formula	space group	case	method	remark	result
Al$_4$Cu$_3$PdLa$_2$	#21	Li$_\text{Cu}$ center (4-fold site), 1 out of 9	HISS	-	density of states within about 0.4 eV of the Fermi energy 0.525 states/eV per atom
CuAu	#164	Co$_\text{Cu}$ center, 1 out of 18	DFT-LDA	doubtful: it includes the strain energy of another functional's geometry	ΔE$_{sub}$ 0.94 eV
MgAl$_2$O$_4$ (magnesium aluminium oxide)	#141	Pt$_\text{Al}$ center, 1 out of 8	GGA-PBEsol	-	net μ$_{spin}$ per cell 0.999 μ_B; largest local spin magnetic moment μ$_{spin}$ 0.564 μ_B
Cu$_2$Ag	#8	Fe$_\text{Cu}$ center (site 3 of 6), 1 out of 24	r²SCAN	-	ΔE$_{sub}$ 0.80 eV
Cr$_3$Rb$_2$CsSe$_6$	#8	-	GGA-PBEsol	-	arithmetic mean of the Voigt and Reuss shear moduli 27.75 GPa; isotropic Young's modulus in the Voigt–Reuss–Hill (VRH) scheme 69.92 GPa; maximum zone-centre vibrational frequency of the computational cell 256.1 cm-1; largest local spin magnetic moment μ$_{spin}$ 2.986 μ_B; mixing enthalpy with respect to R3m RbCrSe$_2$ and R3m CsCrSe$_2$ 3.310 meV/atom; Voigt-Reuss-Hill Poisson ratio ν$_{VRH}$ 0.260
BiInO$_3$ (bismuth indate)	#161	-	DFT-LDA	doubtful: it includes the strain energy of another functional's geometry	formation energy per atom -1.76 eV atom⁻¹
VIr3	Pm-3m	Mo substituting for V, 1 in 8	HSE	-	density of states within about 0.4 eV of the Fermi energy 0.376 states/eV per atom
MoPd9Ag2	P4/mmm	Cu substituting for Pd (site 1 of 4), 1 in 18	GGA-PBEsol	-	density of states within about 0.4 eV of the Fermi energy 0.974 states/eV per atom